Q: What does DFT (PBE) give for YScB2O6 (space group No. 148) (+1% equibiaxial strain in (0001))?
A: The electron effective mass is 1.76 mₑ.

Q: What does DFT (PBEsol) give for ordered Sn0.5Si0.5C (space group No. 186)?
A: The electron effective mass is 0.31 mₑ.

Task: estimate the DFT (r2SCAN) result for ordered Cd0.25Zn0.75S0.25Se0.75 (space group No. 160) (+1% axial strain in the [1-100] direction).
Answer: electron effective mass 0.13 mₑ

Q: What does mBJ give for ordered Ga0.2Al0.8As (space group No. 8) (remark: doubtful)?
A: The electron effective mass is 0.37 mₑ.

Q: What does DFT (PBE) give for 10H-carborundum (space group No. 156) (at 5 GPa)?
A: The electron effective mass is 0.48 mₑ.
In experiments on SiC (α, P63mc) at ambient pressure, the electron mass is 0.6 m_e (averaged effective mass).

Task: estimate the DFT (r2SCAN) result for ordered W0.5Mo0.5SSe (space group No. 6) (-0.5% equibiaxial strain in (001)) (remark: doubtful).
Answer: electron effective mass 0.55 mₑ

Q: What does DFT (PBE) give for CaSnSe2 (space group R-3m) (+0.75% biaxial strain in the (11-20) plane)?
A: The electron effective mass is 0.20 mₑ.

Task: estimate the DFT (r2SCAN) result for PbSnS2 (space group P3m1).
Answer: electron effective mass 0.54 mₑ

Q: What does DFT (PBE) give for ordered PbZr0.5Ti0.5O3 (space group No. 123) (remark: doubtful)?
A: The electron effective mass is 0.74 mₑ.

Task: estimate the DFT (PBE) result for SrPbTi2O6 (space group No. 123) (-2.4% equibiaxial strain in (001)) (remark: doubtful).
Answer: electron effective mass 0.63 mₑ

Task: estimate the RPBE result for GeZr2O6 (space group No. 5).
Answer: electron effective mass 0.82 mₑ

Q: What does DFT-LDA give for HfZr3O8 (space group Pm) (remark: doubtful)?
A: The electron effective mass is 1.72 mₑ.

Q: What does MS2 give for HfGeO4 (space group I-4m2)?
A: The electron effective mass is 0.49 mₑ.

Task: estimate the DFT (PBE) result for anatase-type tin(IV) oxide (space group No. 141).
Answer: electron effective mass 0.21 mₑ
Measurements on SnO2 (P42/mnm) find an electron mass of 0.3 m_e (density-of-states).

Q: What does DFT (PBEsol) give for Ag2O3 (space group Fdd2) (-1.5% uniaxial strain along [001]) (remark: doubtful)?
A: The electron effective mass is 0.91 mₑ.

Q: What does revTPSS give for BSbO4 (space group No. 181)?
A: The electron effective mass is 0.41 mₑ.

Task: estimate the DFT (r2SCAN) result for a 2D form of ordered HfS1.5Se0.5.
Answer: electron effective mass 0.43 mₑ

Task: estimate the DFT (PBEsol) result for BaSr2Ti3O9 (space group P4/mmm).
Answer: electron effective mass 0.55 mₑ

Task: estimate the DFT (PBEsol) result for ordered Sc0.6In0.4N (space group No. 139) (+0.75% equibiaxial strain in (110)) (remark: doubtful: the gap is so narrow that the bands may be inverted).
Answer: electron effective mass 0.24 mₑ

Q: What does DFT (PBE) give for Tl2Ga2SeTe3 (space group Cmmm) (remark: doubtful)?
A: The electron effective mass is 0.16 mₑ.

Q: What does DFT (PBE) give for Cd4BeZnSe2Te4 (space group No. 156)?
A: The electron effective mass is 0.09 mₑ.

Q: What does DFT (PBE) give for Zn2Sc2O5 (space group No. 194)?
A: The electron effective mass is 0.33 mₑ.

Task: estimate the DFT (PBEsol) result for Ga2GeSiO7 (space group No. 8).
Answer: electron effective mass 0.32 mₑ

Q: What does rev-vdW-DF2 give for actinium(III) bromide (AcBr3) (space group No. 176)?
A: The electron effective mass is 0.81 mₑ.